{"compound": "FeBiSbF8", "space_group": "Cm, No. 8", "method": "PET-OMat-S (machine-learned potential)", "excess enthalpy over a mechanical mixture of C2/m FeBi2F8 and C2/m FeSb2F8 [meV/atom]": 9.239}